formula; symmetry; theory; magnetic moment [Bohr magnetons per atom]
cesium manganese phosphide (CsMnP); P4/nmm; r2SCAN+rVV10; 0.00